DFT results

- Zr₂TiNi₃PdAs₄ in Pm, electrons as charge carriers: HSE06+SOC Seebeck coefficient at 300 K (doping 1e+18 per cm³) 1 μV/K, Seebeck coefficient at 300 K (doping 1e+19 per cm³) 0 μV/K, Seebeck coefficient at 300 K (doping 1e+20 per cm³) -5 μV/K, Seebeck coefficient at 300 K (doping 1e+21 per cm³) -42 μV/K
- gamma′-GaSe, holes in the valence band: HSE06+SOC highest power factor over relaxation time (300 K) 5.0 ×10¹⁰ W/(m K² s), highest power factor over relaxation time (600 K) 13 ×10¹⁰ W/(m K² s), highest power factor over relaxation time (900 K) 22 ×10¹⁰ W/(m K² s)
- V₃S₅ in P1: r²SCAN+U and PBEsol+U largest longitudinal e 1.03 C/m², largest longitudinal d 15.3 pC/N, largest shear d 24.9 pC/N, size of hydrostatic d 13.3 pC/N, largest longitudinal g 105 mV m/N, largest thickness coupling k2 8.8 %
- rock-salt InTe: r²SCAN+rVV10 vibrational free energy (50 K) 13 meV/atom, vibrational free energy (100 K) 4 meV/atom, vibrational free energy (200 K) -30 meV/atom, vibrational free energy (298 K) -76 meV/atom, vibrational free energy (600 K) -262 meV/atom, vibrational free energy (1000 K) -568 meV/atom
- RbAgZrSeS₂ in P2₁/m, T/K = 300: r²SCAN+rVV10 lattice thermal conductivity 1.3 W/(m K), isotopically pure lattice thermal conductivity 1.3 W/(m K), lattice thermal conductivity in 100 nm grains 0.95 W/(m K), lattice thermal diffusivity 0.83 mm²/s, isochoric heat capacity 1.57 MJ/(m³ K), heat capacity weighted anharmonic linewidth percent of frequency 4.0
- YC₂ in C2/m: r²SCAN percent change of axes for 1 percent of volume (a) 0.38, percent change of axes for 1 percent of volume (b) 0.35, percent change of axes for 1 percent of volume (c) 0.27
- Na₃Sr₂TaO₆ in C2/m: r²SCAN vibrational free energy (50 K) 53 meV/atom, vibrational free energy (100 K) 51 meV/atom, vibrational free energy (200 K) 40 meV/atom, vibrational free energy (298 K) 20 meV/atom, vibrational free energy (600 K) -79 meV/atom, vibrational free energy (1000 K) -268 meV/atom
- TcO₃F in P2₁/c, electrons as charge carriers: r²SCAN+SOC highest power factor over relaxation time (300 K) 9.0 ×10¹⁰ W/(m K² s), highest power factor over relaxation time (600 K) 14 ×10¹⁰ W/(m K² s), highest power factor over relaxation time (900 K) 15 ×10¹⁰ W/(m K² s)